formula & space group & system & theory & result \\
\hline
wurtsalt ZrZnN2 & - & ion: Li, by: interstitial, directions: 1 & r2SCAN (on a learned potential's structures, which DFT didn't relax again where its forces were small, with any size correction from that potential's own relaxations) & migration barrier for interstitial Li along the easiest path 0.95 eV \\
Zr5HfN5 & C2/m & - & r2SCANh & density 8.17 g/cm³; energy above competing phases 25 meV/atom \\
RhIn3 & P42/mnm & - & r²SCAN & elongation of the equilibrium shape 1; flatness of the equilibrium shape 1.061; share of the equilibrium shape on its main form of face 55 %; mean surface energy of the equilibrium shape 0.87 J/m²; formation energy of a 5 nm particle -0.240 eV per atom; sphericity of the equilibrium shape 0.95 \\
Mo2MgO5 & Cmcm & - & r2SCAN+U & formation energy -2.21 eV per atom \\